Within SevenNet-0 (machine-learned potential), SnNiBaGe2 (space group I4mm) is found to have an E_f of -0.46 eV per atom.